Na₂LaSbTe₄ in P2/m, monoclinic; r2SCAN (remark: doubtful); mean electron mass 0.25 electron masses
Hf3ZrMo2N6 in P-6m2; MACE-MPA-0 (machine-learned potential); bulk modulus 255 GPa
InGaTe₃ in Cmc2₁, orthorhombic; rVV10; highest zone-centre vibration of the computed cell 209.3 cm⁻¹
ZrSe₂ in P6₃mc, hexagonal; r²SCAN+rVV10; density 5.302 g/cm³; mean distance to the nearest neighbour 2.692 Å; lattice constant a 3.790 Å; lattice constant c 12.55 Å; mean distance from the Zr site to its 6 nearest neighbours 2.692 Å [experimental value: ZrSe2 (hexagonal, P-3m1): density = 5.48 g/cm³]
ScTaP2 in P4/mmm; HSE06; elastic Debye temperature 444.4 K
Y₂ScInN₄ in Cmmm, orthorhombic, (001) plane strained biaxially by -1.2%; WC; computed smallest direct gap 0.755 eV
MnCoPtNi in P1̄, triclinic; PBEsol; density of states within about 0.4 eV of the Fermi level 1.256 states/eV per atom; spin polarisation near the Fermi level 24.82 %; largest spin moment on one atom 2.879 μB
Cd₂ZnSe₃ in Cmc2₁, orthorhombic; Stillinger-Weber (force field); volume 25.9 Å³ per atom
VW in Fd3̄m, cubic, (111) plane strained biaxially by +0.75%; optB88-vdW; density of states within about 0.2 eV of the Fermi level 0.885 states/eV per atom; mean Fermi velocity 5.227 10⁵ m/s
TiHf₂Nb₃C₃ in R3, rhombohedral; r²SCAN+SOC; volume 14.6 Å³ per atom
RbAlPH in P63mc, +1.5% biaxial strain in the (0001) plane; rev-vdW-DF2; energy relative to the unstrained cell 3.171 meV/atom; mean in-plane stress, positive in tension 1.518 GPa
Cd₂GeSiBi₄ in I4̄, tetragonal; PET-MAD-S 1.6 (machine-learned potential); elastic constant C44 21.71 GPa; Poisson's ratio (Hill average) 0.318; longitudinal speed of sound in a polycrystal 2.998 km/s; transverse speed of sound in a polycrystal 1.550 km/s; elastic Debye temperature 159.0 K
Cs₄GaI₅ in I4, tetragonal; PBEsol; energy of formation -1.43 eV per atom
LuZrTi₂P₂ in I4mm, tetragonal, (001) plane strained biaxially by +0.75%; r2SCAN; strain normal to the (001) plane -0.424 %
Al₄P₂AsSb in Pmm2, orthorhombic; r2SCAN; energy of formation -0.55 eV per atom
SrAlO₃ in Pm3̄m, cubic, +3% shear deformation between [110] and [001]; r2SCAN; computed band gap 0.00 eV
BaAgGe₃ in I4mm, tetragonal; HSE12; bulk modulus 60 GPa
Ta₃In in P4/mmm, tetragonal; PET-MAD-S 1.6 (machine-learned potential); bulk modulus 143 GPa
CaAu₂P in Cm, monoclinic; PET-OMat-S (machine-learned potential); volume 22.2 Å³ per atom
CdHg₂S₃ in Imm2, orthorhombic; PBEsol; volume 25.1 Å³ per atom
Sn₂SiS₃Se₃ in P3m1, trigonal; r²SCAN+D3(BJ)-ATM; lowest optical phonon at the zone centre (negative if imaginary) 18.19 cm⁻¹
Hf2TaSe4Te2 in P3m1, -1% uniaxial strain along [1-100]; r²SCAN+D3(BJ); computed band gap 0.00 eV
ScWV₄ in F4̄3m, cubic; HSE12; computed band gap 0.00 eV
ZrIrLiAl in F4̄3m, cubic; HSE06; elastic constant C44 81.18 GPa; Poisson's ratio (Hill average) 0.304; longitudinal speed of sound in a polycrystal 5.288 km/s; transverse speed of sound in a polycrystal 2.805 km/s; elastic Debye temperature 374.5 K